Computed values

Calculations on the bond-breaking step SiH$_{4}$* → SiH$_{3}$* + H* on fluorine-precovered molybdenum (321), 10.8 F nm⁻² (surface cell area 1.11 nm²) with harmonic transition-state theory on rev-vdW-DF2 (remark: this method missed its lab check on clean surfaces' barriers; the saddle has no imaginary mode on a rigid slab; the layer rearranges into a higher form than its reference, and a lower one may exist) yield a log10 of the reaction probability per collision from the gas (300 °C, if the layer doesn't block it) of 0.0. Calculations on N$_{2}$H$_{4}$* → NH$_{2}$NH* + H* on Ru(0001) with 1.3 1,5-cyclooctadiene molecules per nm² preadsorbed (1.59 nm² cell, cod: 1,5-cyclooctadiene) with harmonic transition-state theory on RPBE//rev-vdW-DF2 (remark: any barrier to entering the layer is left out) yield a log10 of the reaction probability per collision from the gas (300 °C, if the layer doesn't block it) of -6.6. With harmonic transition-state theory on r²SCAN+rVV10//rev-vdW-DF2, we obtain for the reaction Ir(hfac)(CO)2* → Ir(CO)2* + hfac* on Ir(111) precovered with 4.3 C2H5 per nm² (1.61 nm² cell, hfac: hexafluoroacetylacetonate) (remark: the same calculation in rev-vdW-DF2 missed its lab check on clean surfaces' barriers; the barrier may be too high, as the path starts above the reactants' lowest state; any barrier to entering the layer is left out; may be too fast, as any rise to the separated fragments isn't counted) a log10 of the reaction probability per collision from the gas (300 °C, if the layer doesn't block it) of -2.8. With harmonic transition-state theory on RPBE//rev-vdW-DF2, we obtain for CH$_{3}$CH$_{2}$I* → CH$_{3}$CHI* + H* on Rh(111) precovered with 9.9 CO/nm² (surface cell area 1.01 nm²) a log10 of the reaction probability per collision from the gas (300 °C, if the layer doesn't block it) of -27.0. Calculations on the reaction MoF6* → MoF5* + F* on Si-terminated tetragonal MoSi2(112) precovered with 19.4 Mo per nm² (1.24 nm² cell) with harmonic transition-state theory on r²SCAN+rVV10//rev-vdW-DF2 (remark: the same calculation in rev-vdW-DF2 missed its lab check on clean surfaces' barriers; may be too fast, as any rise to the separated fragments isn't counted; further bonds break past the saddle) yield a log10 of the reaction probability per collision from the gas (300 °C) of 0.0.